r2SCAN+rVV10 predicts that a freestanding Hf0.5Zr0.5O2 membrane with (100) faces and 6 cation layers, derived from the monoclinic P21/c polymorph (layered Hf/Zr ordering, 3 adsorbed H2O per face, 27 Å² surface cell) (remark: not checked against measurements; some molecules are loosely bound and turn easily; sensitive to the arrangement of H) has a magnitude of the vacuum potential step across the slab of 0.02 eV and an IP − IP_bare (each from the bulk valence band edge and averaged over both faces) of -1.31 eV. PBEsol on r2SCAN+rVV10 geometries gives a freestanding (100)-oriented antipolar Pbca HfO2 thin film with a thickness of 6 cation layers (orientation given for a 10.0 × 5.2 × 5.0 Å bulk cell, each surface carrying 3 adsorbed H2O per 26 Å²) (remark: not checked against measurements; some molecules are loosely bound and turn easily; sensitive to the arrangement of H) a magnitude of the vacuum potential step across the slab of 0.00 eV. HSE06 on r2SCAN+rVV10 geometries predicts that a freestanding ZrO2 membrane with (110) faces and 8 cation layers, derived from the polar oIII polymorph (Pca2_1) (P ∥ c, 1 × (O → NH) per face, 37 Å² cell) (remark: not checked against measurements; sensitive to the arrangement of H) has a magnitude of the vacuum potential step across the slab of 0.00 eV and an IP − IP_bare (each from the bulk valence band edge and averaged over both faces) of -0.09 eV. r2SCAN on r2SCAN+rVV10 geometries gives a free-standing (10-10) film of 12 cation layers cut from α (corundum, R-3c) Al2O3 (indexed on a 4.8 × 4.8 × 13.0 Å cell, with 3 NH3 taken up on each face per 62 Å² cell) (remark: not checked against measurements; sensitive to the arrangement of H) a magnitude of the vacuum potential step across the slab of 0.00 eV. r2SCAN on r2SCAN+rVV10 geometries predicts that the 6-cation-layer unsupported (112) slab of anatase TiO2 (space group I41/amd) (double-sided H2O adsorption, 3 per side per 29 Å² cell) (remark: not checked against measurements; some molecules are loosely bound and turn easily; sensitive to the arrangement of H) has a magnitude of the vacuum potential step across the slab of 0.01 eV. PBEsol on r2SCAN+rVV10 geometries gives a free-standing β-Ga2O3 (100) slab (C2/m phase) with 6 cation layers (indices based on a 12.2 × 3.0 × 5.8 Å unit cell, 2×1 supercell, coverage of 4 HF per 35 Å² on each side) (remark: not checked against measurements; some molecules are loosely bound and turn easily; sensitive to the arrangement of H) a magnitude of the vacuum potential step across the slab of 0.00 eV.